| crystal | space group | case | theory | remark | result |
|---|---|---|---|---|---|
| monoclinic ZrO2 | P21/c | Cl on O's site next to Hf on Zr's site | DFT (r2SCAN) | Cl_O–Hf_Zr(+3) has rearranged away from the named sites; the host may rearrange around Cl_O–Hf_Zr(+3) | metastable E(3+/2+) - E_VBM -0.15 eV |
| monoclinic hafnium oxide | P21/c | N_O-N_O complex | hybrid DFT (HSE06) | - | metastable E(+/0) - E_VBM 2.96 eV; metastable E_CBM - E(+/0) 2.73 eV; metastable E(0/-) - E_VBM 2.93 eV; metastable E_CBM - E(0/-) 2.75 eV; metastable E(-/2-) - E_VBM 1.95 eV; metastable E_CBM - E(-/2-) 3.74 eV |